First-principles data

Formula, Space group, Method, Remark, Result
CrRuIrGa intermetallic, F-43m, DFT-PBEsol, not the ground state, C12 204.4 GPa; C44 156.6 GPa; maximum local spin moment 2.139 μ_B; polycrystalline Poisson's ratio ν (Hill average) 0.297; longitudinal wave speed cL in a polycrystal 5.708 km s⁻¹; polycrystalline shear wave velocity 3.065 km s⁻¹
Cr2GaN (chromium gallium nitride), R3m, DFT-PBEsol, -, C12 124.4 GPa; C13 155.4 GPa; C33 364.7 GPa; C44 83.44 GPa; polycrystalline Poisson's ratio ν (Hill average) 0.321; longitudinal wave speed cL in a polycrystal 6.420 km s⁻¹
HfIrCoIn, F-43m, DFT-PBEsol, -, C12 164.1 GPa; C44 102.0 GPa; maximum local spin moment 0.970 μ_B; polycrystalline Poisson's ratio ν (Hill average) 0.333; longitudinal wave speed cL in a polycrystal 4.515 km s⁻¹; polycrystalline shear wave velocity 2.260 km s⁻¹
MnFeAl intermetallic, I4mm, DFT-PBEsol, -, C12 78.34 GPa; C13 189.6 GPa; C33 173.1 GPa; C44 197.9 GPa; maximum local spin moment 0.282 μ_B; polycrystalline Poisson's ratio ν (Hill average) 0.286
VFePtPd intermetallic, I-4m2, DFT-PBEsol, doubtful, C12 207.3 GPa; C13 166.9 GPa; C33 304.4 GPa; C44 141.7 GPa; maximum local spin moment 2.485 μ_B; polycrystalline Poisson's ratio ν (Hill average) 0.308
WCo2Pt intermetallic, I-4m2, DFT-PBEsol, -, C12 253.8 GPa; C13 225.1 GPa; C33 481.5 GPa; C44 161.0 GPa; maximum local spin moment 0.964 μ_B; polycrystalline Poisson's ratio ν (Hill average) 0.303
Co2AgCu, R-3m, DFT-PBEsol, -, C12 147.2 GPa; C13 97.13 GPa; C33 277.0 GPa; C44 57.25 GPa; maximum local spin moment 1.703 μ_B; polycrystalline Poisson's ratio ν (Hill average) 0.327
LaFe intermetallic, R-3m, DFT-PBEsol, -, C12 54.30 GPa; C13 11.19 GPa; C33 18.84 GPa; C44 2.42 GPa; maximum local spin moment 1.174 μ_B; polycrystalline Poisson's ratio ν (Hill average) 0.362
RuCo2Cu intermetallic, I-4m2, DFT-PBEsol, doubtful, C12 187.7 GPa; C13 182.0 GPa; C33 347.0 GPa; C44 160.1 GPa; maximum local spin moment 0.802 μ_B; polycrystalline Poisson's ratio ν (Hill average) 0.290
MnRuCoSi (manganese ruthenium cobalt silicide), F-43m, DFT-PBEsol, -, C12 204.2 GPa; C44 137.0 GPa; maximum local spin moment 2.887 μ_B; polycrystalline Poisson's ratio ν (Hill average) 0.313; longitudinal wave speed cL in a polycrystal 6.829 km s⁻¹; polycrystalline shear wave velocity 3.560 km s⁻¹
FeCoZn intermetallic, I4mm, DFT-PBEsol, -, C12 138.1 GPa; C13 158.7 GPa; C33 192.4 GPa; C44 130.0 GPa; maximum local spin moment 2.412 μ_B; polycrystalline Poisson's ratio ν (Hill average) 0.334
TaFeTe2 (tantalum iron telluride), P3m1, rVV10, -, C12 71.84 GPa; C13 15.90 GPa; C33 44.60 GPa; C44 6.57 GPa; maximum local spin moment 0.952 μ_B; polycrystalline Poisson's ratio ν (Hill average) 0.335
FeRhNi2 intermetallic, I4/mmm, DFT-PBEsol, -, C12 203.0 GPa; C13 175.9 GPa; C33 337.5 GPa; C44 141.6 GPa; maximum local spin moment 2.891 μ_B; polycrystalline Poisson's ratio ν (Hill average) 0.304
MoMn2Al, P4/mmm, DFT-PBEsol, -, C12 139.0 GPa; C13 151.5 GPa; C33 350.4 GPa; C44 95.49 GPa; maximum local spin moment 0.428 μ_B; polycrystalline Poisson's ratio ν (Hill average) 0.291
TiCrMnAl intermetallic, F-43m, DFT-PBEsol, -, C12 108.6 GPa; C44 99.89 GPa; maximum local spin moment 2.117 μ_B; polycrystalline Poisson's ratio ν (Hill average) 0.267; longitudinal wave speed cL in a polycrystal 6.785 km s⁻¹; polycrystalline shear wave velocity 3.827 km s⁻¹
Ni2AuCu, P4mm, DFT-PBEsol, -, C12 139.0 GPa; C13 181.5 GPa; C33 193.6 GPa; C44 100.3 GPa; maximum local spin moment 0.498 μ_B; polycrystalline Poisson's ratio ν (Hill average) 0.372